DFT results

- Fr₂ScAgCl₆ (Fm3̄m, cubic): HISS+SOC calculated bandgap 5.67 eV
- Li₂BeSn (F4̄3m, cubic): hybrid DFT (HSE06) calculated bandgap 0.31 eV
- CuBiO₃ (Pnma, orthorhombic), (100) face, 13.2 Å film: hybrid DFT (HSE06) calculated bandgap 0.00 eV
- SnMoS₃Se (C2/m, monoclinic): HISS calculated bandgap 0.00 eV
- SnZnSe₂ (P6₃mc, hexagonal), 2D sheet, 1 layer: HSE06+D3(BJ) calculated bandgap 2.02 eV
- Pt3PdNi2Si6 (Pmm2): hybrid DFT (HSE06) calculated bandgap 0.00 eV
- Pd₂AgAuSb₈ (I4/mmm, tetragonal): hybrid DFT (HSE06) calculated bandgap 0.00 eV
- AuCu₂In₄ (C2/m, monoclinic), (100) face, 7.1 Å film: HISS calculated bandgap 0.00 eV